[r²SCAN+rVV10] β-Ga2O3(010) slab with a fluorinated surface holding 11.6 F per nm², ligand transfer F* + SiBr(CH3)3 → Br* + SiF(CH3)3, which hands Br to a top Ga atom (originally bonded to 3 F and 2 O), 1.37 nm² cell (remark: the ligand ends on another atom; the surface is metastable, as it has a lower form): Br-Ga distance in the product between the atoms that were meant to bond = 3.65 Å